DFT-r2SCAN run on K2MoO4 (potassium molybdate(VI)) [Fd-3m] finished: lattice constant a = 9.930 Å